Simulation summary

monoclinic F12 Lu3 Na1 Rb2 (P21/m, monoclinic)
functional: r²SCAN
formation energy: -3.86 eV/atom

CaAc2Te4 (I-42d)
functional: DD-r²SCANH with spin-orbit coupling
excess of the least direct gap over the band gap by DD-r2SCANH: 0.00 eV